First-principles data

According to r2SCAN, an O atom (bonded to 1 In, 2 Ga and 1 Zn; 2.57 Å from the defect) at interstitial H (charge -1; as H on metal; nearest metals Zn at 1.6 Å, Zn at 1.7 Å, Ga at 2.5 Å, Ga at 2.8 Å and In at 3.5 Å) in amorphous-phase InGaZnO4 (remark: such values missed their lab check; a learned potential made the glass; usually not the lowest form at this charge; includes a lasting rearrangement of the glass) has an oxygen-17 quadrupolar coupling C_Q of 2.64 MHz and an EFG asymmetry parameter η of 0.43.